Simulation summary

copper aluminum oxide (space group No. 166) by HSE06 → median of the energy distribution of optical transitions 10.78 eV
lead bismuth oxyiodide (space group No. 107) by HSE06+BSE → median of the energy distribution of optical transitions 4.890 eV
SrMg2Sb2 (space group No. 139), on the lattice of SrMg2Bi2 by SCAN → median of the energy distribution of optical transitions 3.269 eV
BiCuO2 (space group P63/mmc) by HSE06 → median of the energy distribution of optical transitions 6.549 eV
Na2HgTe2 (space group No. 139) by rMGGAC → median of the energy distribution of optical transitions 5.193 eV
Na2TiTeO6 (space group No. 225) by mBJ → median of the energy distribution of optical transitions 7.137 eV
YAuO2 (space group No. 166) by EV93 → median of the energy distribution of optical transitions 6.538 eV
RbNa2CuSe2 (space group I4mm) by PBEsol → median of the energy distribution of optical transitions 5.027 eV